hydroxylated monoclinic HfO2(-111), with 2.3 terminal OH and 2.3 bridging OH per nm², band of the antisymmetric deformation of CH3 bonded to Al and Hf (the higher in wavenumber of 2 such; one mode per cell) at the reacting site after the step O-H* + AlMe3 → O-AlMe2* + CH4, 1.3 nm² cell by PBEsol (remark: not checked against measurements; the product may have lower forms) → infrared intensity (per cell, field normal to the surface) 0.0 km/mol
clean Al(111) surface, band of the Al-F stretch of F bonded to two Al (one mode per cell) at the reacting site after the step MoF6 → MoF5* + F*, 1.1 nm² cell by r2SCAN+rVV10 (remark: not checked against measurements; the product may have lower forms) → infrared intensity (per cell, field normal to the surface) 1.1 km/mol
α-cristobalite SiO2(101) with 4.9 single silanols per nm², band of the O-H stretch of hydrogen-bonded OH bonded to Si (one mode per cell) at the reacting site after the step O-HfCl3* + H2O2 → O-HfCl2(OOH)* + HCl (earlier: HfCl4 binds at O-H and loses Cl as HCl), 1.6 nm² cell by r2SCAN+rVV10 (remark: not checked against measurements; the product may have lower forms) → infrared intensity (per cell, field normal to the surface) 210 km/mol
amorphous InGaZnO4 with 6.9 OH per nm², band of the bend of OH bonded to Ga (the lower in wavenumber of 2 such; one mode per cell) at the reacting site after the step O-H* + O-AlMe2* → (O)2AlMe* + CH4 (earlier: AlMe3 monomer binds at O-H and loses Me as CH4), 1.2 nm² cell by PBEsol (remark: not checked against measurements; one small patch, and a learned potential made the glass; another conformer than in r2SCAN+rVV10; the product may have lower forms) → infrared intensity (per cell, field normal to the surface) 24 km/mol
bare α-Al2O3(0001), band of the rock of CH3 bonded to N (the 2nd highest in wavenumber of 4 such; one mode per cell) at the reacting site after the step SiMe2(NMe2)2 → SiMe2(NMe2)* + NMe2*, 1.4 nm² cell by r2SCAN+rVV10 (remark: not checked against measurements; other bonds also changed, which the equation doesn't show; the product may have lower forms) → infrared intensity (per cell, field normal to the surface) 1.7 km/mol
clean Ir(111) surface, band of the scissor of CH2 bonded to C and Ir (mixed with the bend of CH bonded to two C and Ru; one mode per cell) at the reacting site after the step Ru(EtCp)2 → C14H17Ru* + H* (Ru(EtCp)2 dissociates at a C-H bond of an ethyl's CH3), 1.0 nm² cell by rev-vdW-DF2 (remark: not checked against measurements; the product may have lower forms) → infrared intensity (per cell, field normal to the surface) 0.1 km/mol
saturated AlN(10-10) with one Al–NH<sub>2</sub> bond per topmost Al and one N–H bond per topmost N, band of the rock of NH2 bonded to Al (mixed with the Al-N stretch of NH2 bonded to Al; 4 modes per cell) at the reacting site before the step N-H* + Hf(NMe2)4 → N-Hf(NMe2)3* + HNMe2, 0.9 nm² cell by PBEsol (remark: not checked against measurements; less sure, as it couples to atoms that were held) → infrared intensity (per cell, field normal to the surface) 72 km/mol
adsorbate-free Si(111)-2×2 surface with adatoms, band of the symmetric C-H stretch of CH3 bonded to Si (one mode per cell) at the reacting site after the step SiH3CH3(g) → SiH2CH3* + H* (at an adatom and the nearest rest atom (bare Si and bare Si)), 1.5 nm² cell by rev-vdW-DF2 (remark: not checked against measurements; the product may have lower forms) → infrared intensity (per cell, field normal to the surface) 1.2 km/mol